crystal, system, functional, P–C interatomic distance (central atom to ligand) [angstrom], r(P-N) [angstrom], θ(C–P–C) [degrees], min ∠C-P-N [degrees], maximum C-P-N angle [degrees]
gaseous PMe2(NiPr2)⁺, "doublet, cation of: (diisopropylamino)dimethylphosphine", ωB97X-D3(BJ), 1.806, 1.645, 106, 110, 112